Computed values

| crystal | symmetry | system | theory | remark | result |
|---|---|---|---|---|---|
| SiOCH, modeled as methylated amorphous SiO2 with 2.8 Si-CH3 and 1.4 OH per nm² | - | reaction phenol → OPh* + H* (by O-H scission, opening one of the surface's Si-O bonds), 1.45 nm² supercell | HSE06-D3(BJ)//r²SCAN+rVV10 | r2SCAN+rVV10 missed its lab check on barriers; one patch of a glass that a learned potential made; the slab may have a lower form | activation barrier from the adsorbed state 1.19 eV; transition-state energy relative to the separated reactants 0.26 eV |
| cleavage of the Ge–Sn bond by aqueous F⁻ in the Ge(OH)3-SnH3 cluster model of GeSn | - | extra explicit waters: 3, etchant: 1 M, mechanism: associative | PBE0-D3(BJ)/SMD//B3LYP-D4 | this method missed its lab check | relative free energy ΔG of the bond-cleaved intermediate Int3 bearing a new group on the centre at 25 °C (separated reactants taken as zero) 82.7 kJ/mol; ΔG(TS4) vs. separated reactants (H transfer, 25 °C) 109.4 kJ/mol; G(product complex) − G(separated reactants) at 25 °C 46.1 kJ/mol |
| diffusion of the pair of substitutional S and a vacancy on Al sites along the Σ5 (310)[001] symmetric tilt grain boundary in L12 Al3Sc | - | - | DFT (r2SCAN) | not checked against measurements | E_seg relative to the same defect in bulk Al3Sc (negative = bound) -2.52 eV |
| Ag–Ag pair (neutral atoms, isolated) | - | lowest electronic state found, classical scattering, repulsive part of the potential, vs. center-of-mass energy | scalar-relativistic Hartree-Fock | not checked against measurements | diffusion cross-section Q⁽¹⁾ at E = 100 eV 5.36 Å²; diffusion cross-section Q⁽¹⁾ at E = 300 eV 3.39 Å²; diffusion cross-section Q⁽¹⁾ at E = 1000 eV 1.89 Å²; diffusion cross-section Q⁽¹⁾ at E = 3000 eV 1.04 Å² |
| germanium (Ge) | Fd-3m | (111) equi-biaxial tensile straining with free Poisson relaxation perpendicular to the plane | DFT (r2SCAN) | - | length of the most stretched Ge–Ge bond at 10% biaxial strain 2.645 Å; length of the most stretched Ge–Ge bond at 12% biaxial strain 2.685 Å; length of the most stretched Ge–Ge bond at 14% biaxial strain 2.724 Å; length of the most stretched Ge–Ge bond at 16% biaxial strain 2.765 Å; length of the most stretched Ge–Ge bond at 18% biaxial strain 2.806 Å; length of the most stretched Ge–Ge bond at 20% biaxial strain 2.849 Å |
| regular C-C bond with added H near the interface of SiO2 on the polar faces of 4H-SiC (model 4) | - | 4H-SiC(0001) Si-face/SiO2, interface no. 1, 1.1 Å on the semiconductor side | HISS | one site in one model; shallow levels aren't counted; the passivant doesn't stay bonded at the defect; the defect moves or rebonds away from this site | stable charge state q at E_F = E_V (4H-SiC) 1 e; equilibrium charge state at E_F = E_C in 4H-SiC -1 e |
| BF2/Rh(211) | - | - | rev-vdW-DF2 | - | minimum bond length from adsorbed-species boron to surface rhodium 2.20 Å; F-B bond length of the adsorbed species 1.36 Å |
| bilayer HfS2 (antiparallel, midway between AbC AcB and AbC BaC) | - | ε_xx = ε_yy = +2%, atomic planes listed from the bottom, A/B/C for anions and a/b/c for cations | r²SCAN+rVV10 | not checked against measurements | stacking energy with respect to AbC AcB 12.45 meV per unit cell; interlayer spacing d (between the facing atomic planes) 3.183 Å |
| antipolar orthorhombic (Pbca) Hf0.5Zr0.5O2 with Mn on 6.25% of the cation sites and compensating vacancies on 3.12% of the O sites | - | stress-free, one quasi-random Hf15Zr15Mn2O62 cell | DFT (LDA) | not checked against measurements | shortest pseudocubic lattice parameter 4.958 Å; b_pc (a_pc ≤ b_pc ≤ c_pc) 5.037 Å; max(a_pc, b_pc, c_pc) 5.186 Å |
| gaseous TiOI2 | - | name: diiodooxotitanium | r²SCAN-D4//ωB97X-D3(BJ) | not checked against measurements | first vertical ionization energy 9.44 eV; adiabatic ionization potential with rearrangement of the cation 9.23 eV; EA (adiabatic) 2.71 eV |
| the reaction SiClN(CH3)2* → N(CH3)2* + SiCl* on Ni/Si-terminated NiSi(111) | - | - | rev-vdW-DF2 | this method missed its lab check; the surface itself rearranges; the saddle has no imaginary mode on a rigid slab; the barrier may be too low, as DFT didn't follow the whole path | transition-state energy relative to the adsorbed reactant 0.43 eV |
| a-InGaZnO (In:Ga:Zn = 1:1:2) | - | O atom (neighbours Zn at 1.90 Å (which has 4 O), Zn at 1.93 Å (4 O), In at 2.14 Å (5 O)), sample 5, generated by quenching, no defect introduced | LAK ΔSCF on r²SCAN geometries | not checked against measurements; a learned potential made the glass | O 1s chemical shift in binding energy, referenced to the average of all O sites in the defect-free film -0.97 eV |